The reaction Mg-O + H2 → Mg-H + H-O of one molecule with one Mg-O bond in glassy MgSiO3 (one Mg–O bond (1.91 Å, chosen for a low saddle-point energy), Mg under attack 5-fold coordinated by O, leaving O shared by 1 Si and 2 Mg at 88° and 170° to the bond) was studied in r2SCAN+rVV10 (remark: barely checked against measurements; a learned potential made the glass; other bonds change too; probably about 0.2 eV too low, to judge by coupled cluster on molecules; the search is unsure in glasses with a metal; the attacked bond doesn't fully break), where its energy of the transition state with respect to the separated reactants (free molecule and glass) equals 1.22 eV and its Ea (from the molecule's lowest state next to the bond) equals 1.32 eV.
Within RPBE//r2SCAN+rVV10, the reaction H(surface) + 1/2 F2(g) → F(surface) + 1/2 H2(g) on H-terminated Ge(100)-(2×1), one H per dimer atom, after substituting F for 1.6 H per nm² (surface unit cell of 1.28 nm²) (remark: r2SCAN+rVV10 missed its lab check on metals) is found to have an integral reaction energy at this coverage, averaged from zero coverage of -2.99 eV.
The reaction Ge-Ge + H2O → Ge-OH + H-Ge of one molecule with one Ge-Ge bond in glassy GeSe (at a 2.5 Å bond chosen as representative, where the Ge under attack is bound to 2 Se and 2 Ge and the departing Ge to 2 Se and 2 Ge, the latter's back bonds at 92°, 99° and 144° to the bond) was studied in transition-state theory on r2SCAN+rVV10 (remark: not checked against measurements; a learned potential made the glass; no tunnelling or back reaction), where its pre-exponential factor including the ZPE term at 25 °C (log10 of the value in s⁻¹) equals 14.4, its log₁₀ of the elementary-step rate constant in s⁻¹ once the molecule has reached the bond, at 400 °C equals -2.8, its reaction rate per bond at 400 °C in equilibrium with a gas reservoir at 1 bar (log10 of the value in s⁻¹) equals -6.3, its pre-exponential factor including the ZPE term at 400 °C (log10 of the value in s⁻¹) equals 13.0, its log₁₀ of the elementary-step rate constant in s⁻¹ once the molecule has reached the bond, at 900 °C equals 3.5 and its reaction rate per bond at 900 °C in equilibrium with a gas reservoir at 1 bar (log10 of the value in s⁻¹) equals -1.3.
A C atom (in C3H9Si; bonded to 3 H and Si; C-Si 1.85 Å; one of 2 alike) of reacted SiMe3Cl (split into C3H9Si (on O) and Cl (on Hf)) on bare amorphous HfO2 (coverage 0.84 per nm²) was studied in PBEsol ΔSCF on r2SCAN+rVV10 geometries (remark: not checked against measurements; one small patch, and a learned potential made the glass; other products may be lower), where its C 1s CLS (ref.: C bonded to 3 H and 1 Si in gas-phase TMSCl) equals -1.16 eV.
Within ωB97X-D3(BJ), the reactant complex for gas-phase oxidative addition of H2O to RuCl2(CO)2 to give RuH(OH)Cl2(CO)2 (singlet spin state) is found to have an entropy with respect to the infinitely separated reactants (298 K, 1 bar) of -145.0 J/(mol K) and a net Hirshfeld charge on the first reactant moiety of -0.20 e.
Within GGA-PBEsol, the band of the Si-O stretch of OH bonded to Si (the higher in wavenumber of 2 such; 2 modes per cell) at the reacting site after the step O-H* + SiMe3(NMe2) → O-SiMe2(NMe2)* + CH4 on amorphous SiO2 with 4.1 OH/nm² (1.5 nm² supercell) (remark: not checked against measurements; one small patch, and a learned potential made the glass; the product may have lower forms; rough, from few k-points) is found to have an infrared band strength per cell, summed over the two in-plane axes of 290 km/mol.
The reaction 1/2 Cl2(g) → Cl(surface) on initially bare diamond(100), with symmetric dimers (2×1), after adsorbing 2.0 Cl per nm² (1.01 nm² cell) was studied in HSE06//r2SCAN+rVV10 (remark: r2SCAN+rVV10 missed its lab check on metals; r2SCAN+rVV10's magnetism here may be an artefact), where its integral reaction energy at this coverage, averaged from zero coverage equals -2.05 eV.
zinc-blende-type ZnO alloyed with Mn at a cation fraction of 16.7% (zero stress, one Zn40Mn8O48 special quasirandom structure (SQS)) was studied in GGA-PBEsol (remark: the same calculation in HSE06 missed its lab check; an electronic state is unsure; a structure has almost no gap, so the k-mesh may be too coarse), where its calculated band gap (counting any defect levels) equals 0.00 eV.
indiffusion of atomic oxygen at the silicon/titanium-terminated TiSi(210) surface (axes b < c < a, 1.0 O atoms/nm², from its most stable site up to 2.15 Å deep to that 2.15 to 4.3 Å deep) was studied in RPBE + harmonic transition-state theory on rescaled rev-vdW-DF2 geometries and vibrations (remark: not checked against measurements; a host atom moved far off its site), where its log10 k (k in s⁻¹) at 200 °C equals 1.2, its log10 k (k in s⁻¹) at 300 °C equals 3.3 and its log10 k (k in s⁻¹) at 400 °C equals 4.7.
gaseous Ir(OAc)3 (name: tris(acetato)iridium) was studied in G0W0@ωB97X-D3(BJ)//ωB97X-D3(BJ) (remark: not checked against measurements), where its negative of the energy of occupied level 7 relative to vacuum, counted from the highest, degenerate levels grouped equals 12.6 eV, its negative of the energy of occupied level 8 relative to vacuum, counted from the highest, degenerate levels grouped equals 13.2 eV, its negative of the energy of occupied level 9 relative to vacuum, counted from the highest, degenerate levels grouped equals 13.9 eV, its negative of the energy of occupied level 10 relative to vacuum, counted from the highest, degenerate levels grouped equals 14.3 eV, its negative of the energy of occupied level 11 relative to vacuum, counted from the highest, degenerate levels grouped equals 14.7 eV and its negative of the energy of occupied level 12 relative to vacuum, counted from the highest, degenerate levels grouped equals 16.0 eV.
One impact of a neutral 35 eV Ar atom on reconstructed a-Al2O3 surface with F (incident normally, aim point 0.1 Å from the uppermost atom, F, path passing F 1.3 Å above the top at 0.07 Å and Al at the top at 0.98 Å, slab at 0 K, depth is distance below the host's highest atom, negative above it) was studied in r2SCAN molecular dynamics (remark: one trajectory, not a mean; a learned potential made the glass), where its slab kinetic energy at 1 fs equals 0.00 eV, its slab kinetic energy at 6 fs equals 0.00 eV, its slab kinetic energy at 11 fs equals 0.06 eV, its slab kinetic energy at 17.2 fs equals 4.89 eV, its slab kinetic energy at 18.3 fs equals 7.55 eV and its slab kinetic energy at 30.9 fs equals 25.17 eV.
Within r2SCAN on r2SCAN+rVV10 geometries, a B atom (in B2H5; bonded to 3 H and B, and to 3 Mo of the surface) of the adsorbed product of the step B2H6 → H* + B2H5* (B2H6 dissociates at its B-H bond) on pristine Mo(110) (adsorbed at an areal density of 0.89/nm²) (remark: the product may have lower forms) is found to have a B Bader charge (ground state) of 0.77 e, a Q_Bader of B (final state, incl. core-hole charge) of -0.62 e and a number of electrons gained by the adsorbate on core-hole formation from Bader analysis, which overestimates the charge transfer of 1.02.
SiH3Cl* → SiH3* + Cl* on Br-precovered, Si-terminated tetragonal MoSi2(112) (6.5 Br/nm²) (1.24 nm² surface supercell) was studied in RPBE//rev-vdW-DF2 (remark: the surface itself rearranges; the layer rearranges into a higher form than its reference, and a lower one may exist; the layer has a lower arrangement that the search missed; the barrier may be too high, as the path starts above the reactants' lowest state), where its reverse reaction barrier with respect to separately adsorbed products equals 1.80 eV.
Within r2SCAN + one-dimensional multiphonon theory with HSE06 coupling, the N-Au pair (N_Si–Au_Si) in diamond cubic Si (Fd-3m) (total magnetization (μB): 1 for q = +1, 2 for q = 0) (remark: the spin is unsure; the carrier changes its orbital on the way; from an extrapolated curve; such values missed their lab check badly, and real capture can be far faster) is found to have a direct multiphonon-emission cross section for valence-band hole capture at 300 K, q = 0 of 9.6e-15 cm².
An O atom (bonded to 1 Ga and 2 Zn; to 1 Ga and 3 Zn without the defect; 3.00 Å from the defect) at interstitial H (charge -1; as a hydroxyl; nearest metals Zn at 2.2 Å, Zn at 2.4 Å, Ga at 2.4 Å, Zn at 2.7 Å and Zn at 2.8 Å) in amorphous In-Ga-Zn oxide (In:Ga:Zn = 1:3:6) was studied in r²SCAN (remark: such values missed their lab check; a learned potential made the glass; metals trap two of the electrons, and in HSE06 such forms are almost never as stable as charge +1; includes a lasting rearrangement of the glass), where its nuclear quadrupole coupling constant C_Q of ¹⁷O equals 4.50 MHz and its EFG tensor asymmetry equals 0.62.
Within r²SCAN, an O atom (of a hydroxyl; neighbours Ga at 2.00 Å (which has 6 O), In at 2.14 Å (6 O); H at 0.979 Å; 0.98 Å from the defect) at interstitial H (charge +1; as a hydroxyl; nearest metals Ga at 2.5 Å, In at 2.5 Å, Ga at 2.7 Å, In at 2.7 Å and Ga at 3.0 Å) in amorphous InGaO_x (In/Ga = 3/1) (remark: such values missed their lab check; a learned potential made the glass; includes a lasting rearrangement of the glass; the sign means little, as η is near 1) is found to have a nuclear quadrupole coupling constant C_Q of ¹⁷O of 5.59 MHz and an EFG tensor asymmetry of 0.79.
(CH3)2NNH2* → CH3N(CH2)NH2* + H* on acac-precovered Ru(0001) (2.5 acac/nm²) (1.59 nm² cell, acac: acetylacetonate) was studied in rev-vdW-DF2 (remark: this method missed its lab check on clean surfaces' barriers; any barrier to entering the layer is left out), where its ETS − E(gas-phase reactant) equals -0.62 eV.
The reaction Cu(SMe2)* + 2 Cl* → Cu vacancy + CuCl2(SMe2)(g) at a top Cu atom (originally bonded to 4 Cl) on (001) facet of CuCl2 (surface unit cell of 1.67 nm²) was studied in rev-vdW-DF2//r2SCAN+rVV10 (remark: not checked against measurements; a lower magnetic state may exist; a state may be metastable; its electronic state is in doubt), where its E_des of the etch product equals 2.22 eV.
a single manganese adatom at an A-type step, with its square microfacet, on Os(0001) was studied in GGA-PBEsol, where its energy change for attachment to the step from the lower terrace, relative to the terrace site equals -1.166 eV.
A C atom (in C3H8N; bonded to 3 H and N) of reacted Ti(NEtMe)4 (split into C9H24N3Ti (on Si and Ti) and C3H8N (on Ti)) on clean C54 TiSi2(001) surface (adsorbed at an areal density of 0.64/nm²) was studied in r2SCAN on r2SCAN+rVV10 geometries (remark: the thin slab distorts; the surface is metastable, as it has a lower form; other products may be lower), where its C Bader charge (ground state) equals 0.34 e, its Q_Bader of C (final state, incl. core-hole charge) equals -0.78 e and its number of electrons gained by the adsorbate on core-hole formation from Bader analysis, which overestimates the charge transfer equals 0.52.
Within PBEsol ΔSCF on r2SCAN+rVV10 geometries, a C atom (in C6H18N3Si; bonded to 3 H and N; 5.1 Å above the adsorbate-free surface's top heavy atom; one of 5 alike) of reacted SiH(NMe2)3 (split into C6H18N3Si (on Ta) and H (on Ta)) on pristine Ta(110) (adsorbed at an areal density of 0.81/nm²) (remark: not checked against measurements; other products may be lower; the hole is probably overscreened in this small cell; a charge-transfer final state, so the main line may lie higher) is found to have a ΔBE(C 1s) vs. C bonded to 3 H and N in SiH(NMe2)3(g) (adsorbate-free surface work function added) of -0.02 eV.
the reaction HfCpN* → Hf(Cp)* + N* on Hf/N-terminated HfN(100) was studied in RPBE//rev-vdW-DF2, where its intrinsic activation energy of the surface step, from the adsorbed reactant equals 2.49 eV.
Within HSE06+rVV10 on r2SCAN+rVV10 geometries, one Y atom on free-standing monolayer 1H-MoS2 with O in place of both S atoms of one column (remark: not checked against measurements) is found to have an activation energy for penetration of the sheet from its lowest-energy site of 3.57 eV.
GaAlAs2 (space group P-4m2) in which Se replaces 3.12% of the As atoms (6.8×10²⁰ cm⁻³) (ordered alloy supercell, periodic charge-neutral doping, pristine r2SCAN lattice constants, SOC not included) was studied in HSE06 on r2SCAN geometries (remark: not checked against measurements), where its scattering potential of the dopant for conduction electrons (product of cell volume and r.m.s. matrix element, wave vector change 1.11 Å⁻¹, 0.00 eV from the band edge) equals 78 eV Å³.